r²SCAN gives a neutral v_{Pt} center in PtNiCu2 [I-4m2] (32-atom cell) a N(E) within ~0.4 eV of E_F of 0.717 states/eV per atom, a spin polarization ratio near the Fermi energy of -50.11 %, a total spin magnetic moment of the cell of 6.754 Bohr magnetons and a maximum atom-resolved spin moment of 0.727 Bohr magnetons.

r2SCAN+D3(BJ)-ATM gives a neutral v_{Cu} center (site 3 of 3) in CaCu12 [C2/m] (26-atom cell, Ca-rich) an E_form of 1.10 eV.